Calculated properties

bare W(110) versus amorphous Si₃N₄ with surface densities of 4.3 nm⁻² NH₂ and 4.3 nm⁻² NH, initial uptake of MoCl5 after the inhibitor dichlorodimethylsilane (100 Pa; a layer with a one-molecule gap in each cell wherever it stays), precursor gas at 10 Pa | transition-state theory on optB88-vdW//r2SCAN+rVV10 (no better than guessing on published processes) (remark: r2SCAN+rVV10 missed its lab check on sticking probabilities; first steps on ideal surfaces, not a film's selectivity; one patch of a glass that a learned potential made; the slab has a lower form; this approach missed its lab check on selectivity; uptake on Si3N4 may be too low; uptake on W(110) may be too high) | log10 of the uptake rate on W(110) over that on Si3N4 (250 °C): 4.4 | log10 of the uptake rate on W(110) over that on Si3N4 (400 °C): 4.8 | log10 of the uptake rate on W(110) over that on Si3N4 (550 °C): 5.0